Computed values

With optB88-vdW, we obtain for In2Ga3BP6 (Pmm2) a calculated energy band gap of 0.5 eV.
Calculations on YPdAg4 (F-43m) (on the lattice of CaPdAg4) with r2SCAN yield a calculated energy band gap of 0.0 eV.
With HSE06, we obtain for tetragonal Ag2CdI4 (#121) a calculated energy band gap of 3.0 eV.
Calculations on GaAl4BAs6 (Cm) with evGW0@r2SCAN yield a calculated energy band gap of 1.5 eV.